DFT results

A (111)-oriented surface of cubic GaAs (gallium(III) arsenide) in F-43m (relaxed 1×1 slab with Ga and As terminations, thickness 19.6 Å, interlayer spacing at the cut 2.46 Å, As-terminated surface, Ga at a depth of 0.75 Å from the outermost atom) was studied in DFT (r2SCAN) (remark: may depend on the slab's thickness), where its outward displacement from the ideal bulk position equals 0.05 Å, its lateral atomic relaxation from the bulk-truncated position equals 0.00 Å, its Bader charge equals 0.71 e, its d_min(Ga-As) equals 2.434 Å and its local magnetic moment equals 0.00 Bohr magnetons. the wet-etch cleavage of the Si–O linkage of the Si cluster Si(SiH3)3–OH by water in aqueous medium (3 further explicit waters, in pure water, a second alternative to the lowest path found, associative path) was studied in PBE0-D3(BJ)/SMD//B3LYP-D4 (remark: this method missed its lab check), where its Gibbs energy of activation at 25 °C taken as the largest increase from the reactants or any preceding minimum equals 97.8 kJ mol⁻¹. A loss peak (mostly the O-H stretch of hydrogen-bonded OH bonded to Hf and Si) in the infrared difference spectrum (after less before, reacting groups only, field normal to the surface, 20 cm-1 line width) of the step O-H* + O-HfBr3* → (O)2HfBr2* + HBr (earlier: HfBr4 binds at O-H and loses Br as HBr) on amorphous SiO2 slab bearing 4.1 OH per square nanometer of surface (in-plane cell area of 1.5 nm²) was studied in r2SCAN+rVV10 (remark: not checked against measurements; one small patch, and a learned potential made the glass; the product may have lower forms), where its IR intensity loss per cell (equivalent single line of the same peak height) equals 91 km/mol. Within r2SCAN+rVV10, the ligand transfer F* + Ga(NMe2)3 → NMe2* + GaF(NMe2)2, which hands NMe2 to a top Ga atom (originally bonded to 5 F) on GaF3(01-12) at its fivefold site (2.01 nm² cell) (remark: the saddle may be that of another motion) is found to have a ΔZPE of activation from the adsorbed state of -0.07 eV and a zero-point vibrational energy correction to the TS energy, with separated reactants as the zero of energy of 0.04 eV. Within transition-state theory on rev-vdW-DF2//r2SCAN+rVV10, the reaction SiH3(g) + H* → SiH4(g) (abstraction by a radical) at a surface Si atom that is rebonded to a step on H-covered Si(001)-2×1 with rebonded SB steps (4.73 nm² cell) (remark: r2SCAN+rVV10 missed its lab check on barriers; a barrierless path may exist; the surface has already gained unpaired spins) is found to have a log10(k/s⁻¹) from the adsorbed state at 400 °C of 11.5 and a log10(k/s⁻¹) from the adsorbed state at 600 °C of 12.3. A defect pair of a chlorine dopant on a sulfur site and a nitrogen dopant on a sulfur site in molybdenite (molybdenum(IV) sulfide) in P6_3/mmc (2H polytype, at the measured lattice, charge -1, Cs symmetry, local vibrational mode: the 4th highest of 4, mostly of atoms other than the defect's N, in a phonon gap) was studied in DFT (r2SCAN), where its mode KE fraction on one Mo at 2.00 Å from defect N (higher of 2 values) equals 0.23, its fraction of the mode's kinetic energy on a Mo atom 2.00 Å from the defect's N atom (smaller fraction of 2 such atoms) equals 0.16, its fractional contribution to the mode kinetic energy from a Mo neighbour 1.96 Å away from the N of the defect equals 0.14, its squared amplitude of the normalized mass-weighted eigenvector on a Cl atom close to the defect equals 0.07 and its proportion of the vibrational mode's kinetic energy localised on the nitrogen of the defect equals 0.05. Within hybrid DFT (HSE06), Cd on Si's site in zinc-blende SiGe in F-43m (an ordered alloy, charge 0, spin 1, about C3v symmetry, nucleus: Si with 4 Ge at 2.38 to 2.41 Å, 2.38 Å from the atom with the most spin, mean of 6 alike) (remark: the ground state is unsure; probably depends on the cell's size; the isotropic part lacks core polarization) is found to have a Fermi-contact hyperfine coupling a for silicon-29 of 0.04 MHz and a ²⁹Si anisotropic hyperfine parameter b (with A∥ = a + 2b) of -2.02 MHz. Within DFT (r2SCAN), a Ga atom (bonded to 4 O; 2.65 Å from the defect) at interstitial H (charge -1; as H on metal; nearest metals Ga at 1.5 Å, Zn at 2.2 Å, Ga at 2.7 Å, Ga at 3.2 Å and Zn at 3.7 Å) in gallium zinc oxide (amorphous, 2 Ga per 1 Zn) (remark: not checked against measurements; a learned potential made the glass; usually not the lowest form at this charge; without the cell's charged background, about 0.2 eV higher per unit of positive charge; with the core hole its sign may differ) is found to have an initial-state chemical shift of the Ga 1s binding energy from its mean in the defect-free film of -0.35 eV and an initial-state Ga 1s core-level shift (CLS) from the same atom's binding energy in the pristine structure of -0.26 eV.